DFT results

r2SCAN meta-GGA run on wurtzite beryllium telluride (P6_3mc, hexagonal) finished: Te 5s electron count per atom (filled states) = 1.4, occupied Te 5s band center relative to the valence band maximum = -11.30 eV, Te 5p electron count per atom (filled states) = 4.1, occupied Te 5p band center relative to the valence band maximum = -2.91 eV
r2SCAN meta-GGA run on GeMg2N4Ti (Pmn2_1, orthorhombic) finished: E_f = -1.07 eV/atom
r²SCAN+rVV10 shifted to the HSE06 gap run on C10H11BrO2 (P21) finished: RI (long-wavelength limit) = 1.74, optical dielectric constant = 3.03, refractive index n (λ = 589 nm) = 1.78, zero-frequency electronic birefringence Δn(0) = 0.249, 589 nm birefringence = 0.289, Abbe value = 28
r2SCAN meta-GGA run on O5PPt (C2/c, monoclinic) finished: E_f = -1.29 eV/atom